Calculated properties

1. CdZn4Se4Te [R3m], (11-20) surface, 6.1 Å film: DFT (PBEsol) ionization potential 5.56 eV
2. monoclinic SnGeO4 [C2/m], (001) facet, 7.4 Å film: hybrid DFT (HSE06) ionization potential 9.47 eV
3. monoclinic AgCsTeS3 [P21/c], (001) facet, 12.2 Å film: HISS+SOC ionization potential 4.99 eV
4. SiS2 [Pna21], (010) surface, 11.6 Å film: hybrid DFT (HSE06) ionization potential 7.48 eV
5. tetragonal potassium manganese chloride (KMnCl3) [P4/mbm], (100) facet, 3.4 Å film: BEEF-vdW (remark: not the ground state) ionization potential 5.22 eV
6. Bi4Sb2Se4Te5 [Cm], sheet, 2 layers: DFT (LDA) (remark: doubtful) ionization potential 5.15 eV
7. Cd4HgTe5 [I-4m2], (100) surface, 9.2 Å film: r2SCAN+D3(BJ)-ATM ionization potential 5.44 eV
8. trigonal cesium thorium iodide (Cs2ThI6) [P-3m1], (0001) facet, 20.5 Å film: r2SCAN+D4 ionization potential 6.10 eV
9. Hg3ZnS4 [Cm], (010) surface, 4.0 Å film: DFT (PBEsol) ionization potential 5.65 eV
10. monoclinic Mo2Se3Te [P2/m], atomically thin sheet, 3 layers: EV93 (remark: doubtful) ionization potential 4.73 eV
11. tetragonal AgSrTeF [P4/nmm], (100) facet, 10.7 Å film: DFT (LDA) ionization potential 3.35 eV
12. AsP3 [Cm], sheet, 3 layers: rVV10 (remark: doubtful) ionization potential 5.55 eV